Q: What does r2SCAN+rVV10 give for the reaction 2 PC4H10O3* → PC4H10O2* + PC4H9O3* + HO* at a full inhibitor layer of butylphosphonic acid (bound by BuPO3H2 → PC4H10O3* + ½ H2; 5.6 per nm²) on clean TiN(100) (1.78 nm² of surface per supercell) (remark: this method missed its lab check on layers' densities and losses)?
A: The activation barrier is 2.75 eV.